formula; symmetry; case; functional; remark; result
KNaI2; R-3m; -1.5% biaxial strain in the (0001) plane; RPBE; -; "E_strained − E_unstrained 1.215 meV/atom; average in-plane normal stress (+ tensile, − compressive) -0.287 GPa"
Ru7Rh3; P3m1, trigonal; +2% (10-10) biaxial strain; PET-MAD-S 1.6 (machine-learned potential); -; "E_strained − E_unstrained 16.73 meV/atom; average in-plane normal stress (+ tensile, − compressive) 9.753 GPa"
ordered Ta0.5Nb0.5As; Imm2, orthorhombic; +1% (001) biaxial strain, out-of-plane dimension fixed; PET-OMat-S (machine-learned potential); -; "E_strained − E_unstrained 4.552 meV/atom; average in-plane normal stress (+ tensile, − compressive) 4.013 GPa"
TiOCl; -; sheet, -2.4% biaxial strain in its plane; MACE-MPA-0 (machine-learned potential); -; "E_strained − E_unstrained 9.305 meV/atom; mean in-plane 2D stress (positive = tensile) -2.844 N/m"
CuO2; Fd-3m, cubic; +2% (001) biaxial strain; SevenNet-l3i5 (machine-learned potential); -; "E_strained − E_unstrained 1.481 meV/atom; average in-plane normal stress (+ tensile, − compressive) 1.087 GPa"
Cs2SnGeI6; P4/m, tetragonal; uniaxial [001] strain of -1%; SevenNet-l3i5 (machine-learned potential); -; "E_strained − E_unstrained 0.436 meV/atom; σ_uniaxial (tensile > 0) -0.327 GPa"
wurtzite H4NF; -; +1% (0001) biaxial strain; DFT-LDA; -; "E_strained − E_unstrained 0.236 meV/atom; average in-plane normal stress (+ tensile, − compressive) 0.402 GPa"
Li4TaBiV2O12; R3; +0.8% biaxial strain in the (0001) plane; optB86b-vdW+U; doubtful: it includes the strain energy of another functional's geometry; E_strained − E_unstrained 0.222 meV/atom
GaS; R-3m; +2.4% biaxial strain in the (0001) plane, other dimensions held; SevenNet-0+D3(BJ) (machine-learned potential); -; "E_strained − E_unstrained 9.023 meV/atom; average in-plane normal stress (+ tensile, − compressive) 2.591 GPa"
Th2CeO6; Immm, orthorhombic; uniaxial [001] strain of +0.8%; DFT (PBEsol); -; "E_strained − E_unstrained 0.606 meV/atom; σ_uniaxial (tensile > 0) 1.684 GPa"
In3PAs2; I-4m2; +1.5% biaxial strain in the (001) plane; GFN1-xTB (tight binding); -; "E_strained − E_unstrained 2.058 meV/atom; average in-plane normal stress (+ tensile, − compressive) 0.798 GPa"
cristobalite-type BAsO4; I-4; +3% biaxial strain in the (110) plane, other dimensions held; DFT (PBEsol); -; "E_strained − E_unstrained 7.727 meV/atom; average in-plane normal stress (+ tensile, − compressive) 3.908 GPa"
NbSSe; P-6m2, hexagonal; uniaxial [0001] strain of -1.5%; DFT-LDA; -; "E_strained − E_unstrained 1.020 meV/atom; σ_uniaxial (tensile > 0) -1.198 GPa"
wurtzite ZnS; P63mc; +0.8% uniaxial strain along [11-20]; Stillinger-Weber (force field); -; "E_strained − E_unstrained 0.234 meV/atom; σ_uniaxial (tensile > 0) 0.432 GPa"
Bi2Sb4Se2Te7; C2/m; +1.6% uniaxial strain along [010]; PBE+D3(BJ); -; "E_strained − E_unstrained 1.231 meV/atom; σ_uniaxial (tensile > 0) 0.835 GPa"
Ba2YNbO6; Fm-3m, cubic; +1% (111) biaxial strain; r2SCAN meta-GGA; -; "E_strained − E_unstrained 2.446 meV/atom; average in-plane normal stress (+ tensile, − compressive) 2.559 GPa"